crystal  symmetry  method  remark  formation enthalpy [eV per atom]
MgPt3S8  R-3m  DFT (PBEsol)  doubtful: it includes the strain energy of another functional's geometry  -0.42
Cs2AgF5  P4/mmm  HSE06 hybrid DFT  -  -1.99
Ti2NbCu  Fm-3m  OFR2  -  0.03
Pd2Au8InSn  P-1  DFT (PBEsol)  -  -0.16
K2AcLaS4  P2/m  HSE06 hybrid DFT  doubtful: it includes the strain energy of another functional's geometry  -2.08
ordered InP0.8Sb0.2  I-4m2  N12  -  -0.12
In3GaSe3S  R3m  r2SCAN+D3(BJ)  -  -0.67
LiAg  R-3m  r2SCAN+D3(BJ)-ATM+SOC  -  -0.12
Ag2In2SeTe3  C2  PET-OMAD-S (machine-learned potential)  -  -0.24
Co2FePd5  I4/mmm  HSE06 hybrid DFT  -  -0.37
Ti2VPd  P4_2/mmc  r2SCAN+SOC  -  -0.28
AlIn2N3  Imm2  RPA@r2SCAN  -  -0.52
Dy4Ni4BiSb3  P-43m  r2SCAN meta-GGA  -  -0.81
Sr5Se2S2Te  Cm  DFT (PBEsol)  -  -2.03
CrFeB8  P2/m  r2SCAN meta-GGA  -  -0.18
B4P2AsSb  P-4m2  RPA@r2SCAN  -  -0.14
NbPt4  I4/m  optB86b-vdW  doubtful: it includes the strain energy of another functional's geometry  -0.54
Ba4Pd2CuAuP4  Imm2  r2SCAN meta-GGA  -  -1.03
Ca2MgSe3  Cc  rMS-RPBEl  doubtful: it includes the strain energy of another functional's geometry  -1.58
Pb2HfTiSe6  P-1  r2SCAN meta-GGA  -  -1.01
Mn3Fe  Pm-3m  mBEEF  -  0.53
GaInAsSb  P3m1  r2SCAN meta-GGA  -  -0.29
WNbRuCu  P2/m  HSE06 hybrid DFT  -  0.09
Fr3YF6  I4/m  DFT (PBEsol)  -  -3.26